| Compound | Case | Method | Remark | Ge 3d5/2 binding energy (referenced to the vacuum level of the adsorbate-free surface, calibrated to one measured line) [eV] | Ge 3d5/2 binding energy shift relative to the substrate peak [eV] |
|---|---|---|---|---|---|
| Si₀.₅Ge₀.₅(100)-p(2×2) (clean, asymmetric-dimer model) | surface Ge atom (bonded to 2 Si and Ge, and to Hf of the adsorbate; 0.2 Å below the adsorbate-free surface's top heavy atom) beside intact adsorbed Hf(NMe2)4, coverage 0.82 per nm² | PBEsol ΔSCF on r²SCAN+rVV10 geometries | its lab check passed, but had no case like this; one random arrangement of the alloy; a 3p hole stands in for the 3d one; a bond of the surface opens | 33.43 | -0.50 |